Formula & Space group & Theory & Density of electronic states g(E) within roughly 0.2 eV on either side of the Fermi level [states/eV per atom] \\
\hline
InBN$_{2}$ & P$\bar{3}$m1 & rev-vdW-DF2 & 0.181 \\